{"compound": "hexagonal Na3Bi", "space_group": "P63/mmc", "method": "LAK", "theoretical minimum direct gap minus fundamental gap with the LAK functional [eV]": 0.00}